Calculated properties

At the HSEsol level, Mg8Zn3GaSe12 (Cm) shows a calculated band gap Eg of 1.1 eV.

At the r²SCAN level, Sc6Ti20WC26 (R-3m) shows a shear modulus of 165 GPa and a Young's modulus of 401 GPa.

At the r²SCAN level, LiTl2In3F12 (R-3m) shows an E_form of -2.6 eV/atom.

According to r²SCAN, Sc2Os (Fd-3m) (remark: the magnetic order is undecided) has a net magnetization of 0.1 Bohr magnetons per atom.

According to r²SCAN, the (10-13) surface of WAlCN (P63mc) (remark: may be polar) has a specific surface energy of 3.1 J/m^2.

According to r²SCAN+rVV10, Sr4CuSbTe3 (P63/mmc) has a bulk modulus B0 of 42 GPa.

At the r²SCAN level, HfNb4Si2Sb (C2/m) shows a shear modulus of 108 GPa and a Young's modulus of 269 GPa.

According to r²SCAN, BaSiO3 (Pnma) has a shear modulus of 37 GPa and a Young's modulus of 96 GPa.